SOGGA run on Co2Ge2La in I4/mmm finished: average DOS within approximately ±0.2 eV of the Fermi level = 0.880 states/eV per atom
OFR2 run on As2BaCu4 in Cmmm, 20 GPa finished: average DOS within approximately ±0.2 eV of the Fermi level = 0.340 states/eV per atom